DFT results

| Formula | Space group | System | Method | Mean LTC in 20 nm grains at 300 K from Boltzmann transport calculations using a machine-learned force field [W/(m K)] |
|---|---|---|---|---|
| calcite-type gallium borate | - | temperature: 300, grain: 20 | Boltzmann equation in PET-MAD, on a structure that the potential relaxed and DFT didn't | 6.47 |
| silicon carbide | #216 | temperature: 300, grain: 20 | Boltzmann equation in PET-MAD, on a structure that the potential relaxed and DFT didn't | 36.19 |
| Be1 O2 Zn1 | #115 | temperature: 300, grain: 20 | Boltzmann equation in PET-MAD, on a structure that the potential relaxed and DFT didn't | 13.08 |
| Al1 As1 Be2 Te2 | #156 | temperature: 300, grain: 20 | Boltzmann equation in PET-MAD, on a structure that the potential relaxed and DFT didn't | 6.10 |
| magnesium oxide | #225 | temperature: 300, grain: 20 | Boltzmann equation in PET-OMat, on a structure that the potential relaxed and DFT didn't | 17.01 |
| Al4 Be6 Na1 O15 Sb1 | #160 | temperature: 300, grain: 20 | Boltzmann equation in PET-MAD, on a structure that the potential relaxed and DFT didn't | 4.36 |
| O9 Sn2 Ta2 | #15 | temperature: 300, grain: 20 | Boltzmann equation in PET-MAD, on a structure that the potential relaxed and DFT didn't | 3.63 |
| YAl(BO3)2 | R-3 | temperature: 300, grain: 20 | Boltzmann equation in PET-MAD, on a structure that the potential relaxed and DFT didn't | 4.30 |
| Al1 Be1 N1 O1 | #160 | temperature: 300, grain: 20 | Boltzmann equation in PET-MAD, on a structure that the potential relaxed and DFT didn't | 6.55 |
| cadmium tin phosphide | #115 | temperature: 300, grain: 20 | Boltzmann equation in PET-MAD, on a structure that the potential relaxed and DFT didn't | 3.44 |
| lithium metaborate | #26 | temperature: 300, grain: 20 | Boltzmann equation in PET-MAD, on a structure that the potential relaxed and DFT didn't | 19.00 |
| Be2GaGeON3 | Pmn21 | temperature: 300, grain: 20 | Boltzmann equation in PET-OMAD, on a structure that the potential relaxed and DFT didn't | 4.13 |